First-principles data

r²SCAN ΔSCF predicts that Cl on S's site next to a vacancy of Mo in 2H-MoS2 (P63/mmc) (2H polytype, at the measured lattice, charge -3, atom: Cl with 2 Mo at 2.45 to 2.46 Å and 5 S at 3.08 to 3.17 Å, part of the defect) (remark: such values missed their lab check, which had only other elements) has a Cl 2p binding energy minus that of chlorine substituting for sulfur in charge state +1 of -2.92 eV, a Cl 2p BE shift due to initial-state effects, relative to the Cl-on-S defect at q = +1 of -2.98 eV and a final-state contribution to the Cl 2p core-level shift relative to Cl on the S site in charge state +1 of 0.06 eV.
r²SCAN ΔSCF gives the complex formed by aluminum-site germanium and oxygen-site chlorine (Ge(Al)–Cl(O)) in α-Al₂O₃ (charge -2, atom: Cl with 3 Al at 2.11 to 2.22 Å, 1 Ge at 2.65 Å and 3 O at 2.71 to 2.73 Å, part of the defect) (remark: such values missed their lab check, which had only other elements) a Cl 2p binding energy minus that of chlorine substituting for oxygen in charge state +1 of -2.21 eV, a Cl 2p BE shift due to initial-state effects, relative to the Cl-on-O defect at q = +1 of -2.02 eV and a final-state contribution to the Cl 2p core-level shift relative to Cl on the O site in charge state +1 of -0.19 eV.